Calculated properties

* HfAuZn4 [P6/mmm]: r2SCAN+SOC density of states within about 0.4 eV of the Fermi level 0.341 states/eV per atom